Computed values

CuAu-ordered copper indium ditelluride by PET-OMAD-S (machine-learned potential) => VRH shear modulus G 17.44 GPa, isotropic Young's modulus in the Voigt–Reuss–Hill (VRH) scheme 46.70 GPa, elastic constant C$_{11}$ 77.15 GPa, elastic constant C$_{12}$ 25.48 GPa, elastic constant C$_{13}$ 42.40 GPa, elastic constant C$_{33}$ 60.98 GPa; vs experiment: CuInTe2 (chalcopyrite, I-42d): Young's modulus = 64 GPa (ultrasound)
AgCd$_2$GaSe$_4$ (space group I$\bar{4}$2m, No. 121) by PET-OMat-S+D3(BJ) (machine-learned potential) => VRH shear modulus G 14.99 GPa, isotropic Young's modulus in the Voigt–Reuss–Hill (VRH) scheme 41.05 GPa, elastic constant C$_{11}$ 65.63 GPa, elastic constant C$_{12}$ 48.17 GPa, elastic constant C$_{13}$ 46.22 GPa, elastic constant C$_{33}$ 60.58 GPa
Ag$_2$CaPbBr$_6$ (space group R3, No. 146) by PET-OMAD-S (machine-learned potential) => VRH shear modulus G 6.57 GPa, isotropic Young's modulus in the Voigt–Reuss–Hill (VRH) scheme 18.44 GPa, elastic constant C$_{11}$ 39.20 GPa, elastic constant C$_{12}$ 26.65 GPa, elastic constant C$_{13}$ 28.48 GPa, elastic constant C$_{33}$ 40.51 GPa
Cs$_2$AuCuSe$_2$ (space group C2/m, No. 12) by SevenNet-0 (machine-learned potential) => VRH shear modulus G 6.72 GPa, isotropic Young's modulus in the Voigt–Reuss–Hill (VRH) scheme 17.24 GPa, Poisson's ratio (Voigt–Reuss–Hill average) 0.283, polycrystalline P-wave velocity 2.125 km s⁻¹, S-wave velocity of the polycrystalline material 1.169 km s⁻¹, θ$_D$ from the mean sound velocity 114.9 K
Al$_7$NP$_3$As$_3$ (space group R3m, No. 160) by PET-OMat-S+D3(BJ) (machine-learned potential) => VRH shear modulus G 36.11 GPa, isotropic Young's modulus in the Voigt–Reuss–Hill (VRH) scheme 94.87 GPa, elastic constant C$_{11}$ 128.9 GPa, elastic constant C$_{12}$ 70.48 GPa, elastic constant C$_{13}$ 46.32 GPa, elastic constant C$_{33}$ 182.8 GPa
Ti2PdIn (space group P4/mmm) by SevenNet-l3i5 (machine-learned potential) => VRH shear modulus G 29.14 GPa, isotropic Young's modulus in the Voigt–Reuss–Hill (VRH) scheme 81.20 GPa, elastic constant C$_{11}$ 142.3 GPa, elastic constant C$_{12}$ 120.2 GPa, elastic constant C$_{13}$ 115.6 GPa, elastic constant C$_{33}$ 152.7 GPa
Ta$_3$NbVN$_5$ (space group P3m1, No. 156) by MACE-MPA-0 (machine-learned potential) => VRH shear modulus G 119.4 GPa, isotropic Young's modulus in the Voigt–Reuss–Hill (VRH) scheme 319.8 GPa, elastic constant C$_{11}$ 577.9 GPa, elastic constant C$_{12}$ 231.7 GPa, elastic constant C$_{13}$ 175.2 GPa, elastic constant C$_{33}$ 659.8 GPa
Sc$_2$InYN$_4$ (space group Cm, No. 8) by PET-OMat-S (machine-learned potential) => VRH shear modulus G 102.1 GPa, isotropic Young's modulus in the Voigt–Reuss–Hill (VRH) scheme 254.4 GPa, Poisson's ratio (Voigt–Reuss–Hill average) 0.245, polycrystalline P-wave velocity 7.285 km s⁻¹, S-wave velocity of the polycrystalline material 4.231 km s⁻¹, θ$_D$ from the mean sound velocity 598.7 K